r²SCAN+rVV10 run on CsGd2Ag3Se5 [Cmcm] finished: average Cs Bader charge = 0.79 e, average Ag Bader charge = 0.25 e, average Gd Bader charge = 1.85 e, average Se Bader charge = -1.05 e
r2SCAN meta-GGA run on Eu3SbO7 [Cmcm, orthorhombic] finished: average Eu Bader charge = 2.09 e, average Sb Bader charge = 3.06 e, average O Bader charge = -1.33 e
r²SCAN+U run on CsMnGa2(PO4)3·2H2O [C2/c] finished: average Cs Bader charge = 0.91 e, average Mn Bader charge = 1.61 e, average Ga Bader charge = 2.09 e, average H Bader charge = 0.63 e, average P Bader charge = 3.89 e, average O Bader charge = -1.49 e
r2SCAN meta-GGA run on ordered Ta0.8Nb0.2Mo [P4/mmm, tetragonal] finished: average Ta Bader charge = 0.56 e, average Nb Bader charge = 0.58 e, average Mo Bader charge = -0.56 e
r²SCAN+rVV10 run on NaSe2 [I-42d, tetragonal] finished: average Na Bader charge = 0.86 e, average Se Bader charge = -0.43 e
r2SCAN meta-GGA run on NaLiPtF6 [P-31c] finished: average Na Bader charge = 0.90 e, average Li Bader charge = 0.94 e, average Pt Bader charge = 2.01 e, average F Bader charge = -0.64 e
r²SCAN+rVV10 run on NaZnInCl6 [P-31c, trigonal] finished: average Na Bader charge = 0.89 e, average Zn Bader charge = 1.24 e, average In Bader charge = 1.76 e, average Cl Bader charge = -0.65 e
r2SCAN meta-GGA run on LaNi4Cu [P-6m2, hexagonal] finished: average La Bader charge = 1.46 e, average Ni Bader charge = -0.31 e, average Cu Bader charge = -0.22 e